Computed values

At the r2SCAN+rVV10 level, a (011̄20)-oriented surface of Mg₄ZnSe₅ in R3m (top layer Mg₄ZnSe₅, then Mg₄ZnSe₅, from the bulk band edges) shows an ionization energy of 6.3 eV. According to HSE, a (101̄2)-oriented surface of LaCrTeO₆ in P3̄1c (top layer 2 O, then 2 O and CrTe, from the bulk band edges) has an ionization energy of 7.3 eV.